[r2SCAN-D4//ωB97X-D3(BJ)] gaseous Hf(CF3)(OMe)3, name: trimethoxo(trifluoromethyl)hafnium (remark: not checked against measurements): first vertical ionization energy = 9.14 eV, ionization energy (adiabatic, cation rearranged) = 8.53 eV
[PBE0-D3(BJ)//ωB97X-D3(BJ)] gaseous SnCl3(O2CH), name: trichloro(formato)tin (remark: not checked against measurements): first vertical ionization energy = 11.24 eV, ionization energy (adiabatic, cation rearranged) = 10.29 eV, EA (vertical) = 1.08 eV, adiabatic electron affinity (EA_a) = 2.45 eV, VDE (anion) = 3.77 eV
[r2SCAN-D4//ωB97X-D3(BJ)] gaseous SeEt2, name: diethylselenium (remark: this method's mean absolute error is over its lab check's limit): first vertical ionization energy = 7.98 eV
[CCSD(T)//ωB97X-D3(BJ)] gaseous PdO, name: palladium monoxide (remark: not checked against measurements): first vertical ionization energy = 8.86 eV, adiabatic ionization energy = 8.80 eV, EA (vertical) = 1.82 eV, adiabatic electron affinity (EA_a) = 1.83 eV, VDE (anion) = 1.82 eV
[B2GP-PLYP-D3(BJ)//ωB97X-D3(BJ)] gaseous WI2, name: tungsten diiodide (remark: not checked against measurements): first vertical ionization energy = 7.59 eV, adiabatic ionization energy = 7.53 eV, adiabatic electron affinity (EA_a) = 2.24 eV
[ωB97M-V//ωB97X-D3(BJ)] gaseous ZnCl2(NMe3), name: dichloro(trimethylamine)zinc (remark: not checked against measurements): first vertical ionization energy = 10.19 eV, IE_ad (cation made up of loosely associated fragments) = 8.49 eV, adiabatic electron affinity (EA_a) = 0.45 eV, VDE (anion) = 1.62 eV
[CCSD(T)//ωB97X-D3(BJ)] gaseous Te(OMe)2, name: dimethoxotellurium (remark: not checked against measurements): first vertical ionization energy = 8.24 eV, adiabatic ionization energy = 7.97 eV, adiabatic electron affinity (EA_a) = 1.09 eV, VDE (anion) = 2.69 eV
[B2GP-PLYP-D3(BJ)//ωB97X-D3(BJ)] gaseous ZrCl3Br, name: bromotrichlorozirconium: first vertical ionization energy = 11.24 eV
[r2SCAN-D4//ωB97X-D3(BJ)] gaseous AsBr3, name: arsenic tribromide (remark: this method's mean absolute error is over its lab check's limit): first vertical ionization energy = 9.83 eV
[r2SCAN-D4//ωB97X-D3(BJ)] gaseous SiHF2Br, name: bromodifluorosilane (remark: this method's mean absolute error is over its lab check's limit): first vertical ionization energy = 11.58 eV
[PBE0-D3(BJ)//ωB97X-D3(BJ)] gaseous Ti(MeCp)Cl3, name: trichloro(methylcyclopentadienyl)titanium (remark: not checked against measurements): first vertical ionization energy = 9.24 eV, adiabatic ionization energy = 8.85 eV, EA (vertical) = 1.61 eV, adiabatic electron affinity (EA_a) = 2.09 eV, VDE (anion) = 2.40 eV
[r2SCAN-D4//ωB97X-D3(BJ)] gaseous HNMe2, name: dimethylamine (remark: this method's mean absolute error is over its lab check's limit): first vertical ionization energy = 8.68 eV
[B2GP-PLYP-D3(BJ)//ωB97X-D3(BJ)] gaseous MoH, name: molybdenum monohydride (remark: not checked against measurements): first vertical ionization energy = 7.57 eV, adiabatic ionization energy = 7.56 eV
[ωB97M-V//ωB97X-D3(BJ)] gaseous IrH(CO)3, name: tricarbonylhydridoiridium (remark: not checked against measurements): first vertical ionization energy = 8.52 eV, adiabatic ionization energy = 8.34 eV, EA (vertical) = 1.14 eV, adiabatic electron affinity (EA_a) = 1.31 eV, VDE (anion) = 1.42 eV
[ωB97M-V//ωB97X-D3(BJ)] gaseous Ga(vinyl)2, name: divinylgallium (remark: not checked against measurements): first vertical ionization energy = 7.15 eV, adiabatic ionization energy = 5.99 eV, EA (vertical) = 0.75 eV, adiabatic electron affinity (EA_a) = 1.32 eV, VDE (anion) = 1.70 eV
[ωB97M-V//ωB97X-D3(BJ)] gaseous SiHFCl, name: chlorofluorosilyl radical (remark: not checked against measurements): first vertical ionization energy = 9.11 eV, EA (vertical) = 1.32 eV, VDE (anion) = 2.79 eV
[CCSD(T)//ωB97X-D3(BJ)] gaseous ZrCl3(OSiH3), name: trichloro(siloxo)zirconium (remark: not checked against measurements): first vertical ionization energy = 11.75 eV, adiabatic ionization energy = 10.98 eV, EA (vertical) = 0.40 eV, adiabatic electron affinity (EA_a) = 1.22 eV, VDE (anion) = 2.09 eV
[r2SCAN-D4//ωB97X-D3(BJ)] gaseous SnCl4(thf), name: tetrachloro(tetrahydrofuran)tin (remark: not checked against measurements): first vertical ionization energy = 9.81 eV, IE_ad (cation made up of loosely associated fragments) = 9.10 eV, EA (vertical) = 0.96 eV, electron affinity (adiabatic, anion in loosely held pieces) = 2.32 eV, anion vertical detachment energy (anion consists of loosely bound fragments) = 3.84 eV
[ωB97M-V//ωB97X-D3(BJ)] gaseous GaBr3(NCMe), name: (acetonitrile)tribromogallium (remark: not checked against measurements): first vertical ionization energy = 9.85 eV, adiabatic ionization energy = 9.14 eV, electron affinity (adiabatic, anion in loosely held pieces) = 1.70 eV, anion vertical detachment energy (anion consists of loosely bound fragments) = 3.68 eV
[ωB97M-V//ωB97X-D3(BJ)] gaseous GaH3(NMe3), name: trihydrido(trimethylamine)gallium (remark: not checked against measurements): first vertical ionization energy = 9.80 eV, adiabatic ionization energy = 8.72 eV
[B2GP-PLYP-D3(BJ)//ωB97X-D3(BJ)] gaseous SiH(NHtBu), name: (tert-butylamido)hydridosilicon (remark: not checked against measurements): first vertical ionization energy = 8.24 eV, adiabatic ionization energy = 7.81 eV
[B2GP-PLYP-D3(BJ)//ωB97X-D3(BJ)] gaseous TaCl4(OEt), name: tetrachloro(ethoxo)tantalum (remark: not checked against measurements): first vertical ionization energy = 10.79 eV, adiabatic ionization energy = 9.65 eV, EA (vertical) = 1.68 eV, adiabatic electron affinity (EA_a) = 1.97 eV, VDE (anion) = 2.26 eV
[PBE0-D3(BJ)//ωB97X-D3(BJ)] gaseous NbI, name: niobium monoiodide (remark: not checked against measurements): first vertical ionization energy = 7.12 eV, adiabatic ionization energy = 7.09 eV
[ωB97M-V//ωB97X-D3(BJ)] gaseous Ir(EtCp)(CO)2, name: dicarbonyl(ethylcyclopentadienyl)iridium (remark: not checked against measurements): first vertical ionization energy = 7.46 eV, adiabatic ionization energy = 7.15 eV, adiabatic electron affinity (EA_a) = 0.04 eV, VDE (anion) = 1.03 eV